Simulation summary

CaFeScO4 [P21/c] by r²SCAN+U => D$_{calc}$ 4.34 g/cc, energy relative to the most stable decomposition products 12 meV/atom